When ZnLa6Ge in I4/mmm, no. 139 is calculated with DFT-r2SCAN (remark: elastically unstable), the ρ_calc is 6.61 g/cm³.